Calculated properties

| Compound | Space group | Case | Method | Result |
|---|---|---|---|---|
| intermetallic Nb3Ru | Cmcm, orthorhombic | (001) in-plane biaxial strain of +3% | PBEsol | D(E) averaged from about 0.2 eV below to about 0.2 eV above EF 0.614 states/eV per atom; strain energy 26.02 meV per atom; average of the two in-plane principal stresses (tension taken as positive) 8.497 GPa |
| intermetallic Mo5Cu2 | C2/m, monoclinic | - | PBEsol | D(E) averaged from about 0.2 eV below to about 0.2 eV above EF 0.729 states/eV per atom |
| intermetallic TaAu8 | I4/mmm, tetragonal | - | r2SCAN | D(E) averaged from about 0.2 eV below to about 0.2 eV above EF 0.370 states/eV per atom |
| titanium ruthenium carbide Ti2RuC | P63/mmc, hexagonal | - | PBEsol | D(E) averaged from about 0.2 eV below to about 0.2 eV above EF 0.700 states/eV per atom; shear modulus (VRH average) 76.92 GPa; Young's modulus E in the Hill approximation 206.8 GPa; C11 383.6 GPa; C12 133.6 GPa; C13 136.5 GPa |
| intermetallic ScRuCuSn | F-43m, cubic | - | LDA | D(E) averaged from about 0.2 eV below to about 0.2 eV above EF 0.700 states/eV per atom; mean Fermi speed 4.180 10⁵ m/s |
| intermetallic HfZr4Zn | P4/mmm, tetragonal | (100) in-plane biaxial strain of +1.5% | LDA (VWN) | D(E) averaged from about 0.2 eV below to about 0.2 eV above EF 1.344 states/eV per atom |
| Ta6IrRh | Pm-3 | on the lattice of Mo6IrRh | PBEsol | D(E) averaged from about 0.2 eV below to about 0.2 eV above EF 0.526 states/eV per atom |
| intermetallic Pt5PdZn4 | P4/mmm, tetragonal | - | PBEsol | D(E) averaged from about 0.2 eV below to about 0.2 eV above EF 0.433 states/eV per atom |
| thallium bismuth antimonide Tl4Bi3Sb | I4/mmm, tetragonal | - | HSE06 | D(E) averaged from about 0.2 eV below to about 0.2 eV above EF 0.455 states/eV per atom |
| NbWMo2 | Fm-3m | - | optB86b-vdW | D(E) averaged from about 0.2 eV below to about 0.2 eV above EF 0.502 states/eV per atom; mean Fermi speed 6.944 10⁵ m/s |
| hafnium germanide HfGe2 | P6/mmm, hexagonal | - | HSE06 | D(E) averaged from about 0.2 eV below to about 0.2 eV above EF 0.424 states/eV per atom; mean Fermi speed 8.736 10⁵ m/s |
| intermetallic TiTa4Cr5 | P4/mmm, tetragonal | - | vdW-DF3-opt2 | D(E) averaged from about 0.2 eV below to about 0.2 eV above EF 1.209 states/eV per atom |